We ran PBE0-D3(BJ)//ωB97X-D3(BJ) on the gas-phase dissociation TaCl4(NEt2) → TaCl4 + NEt2 (remark: not checked against measurements) and found that its ΔE_diss(0 K) is 3.22 eV.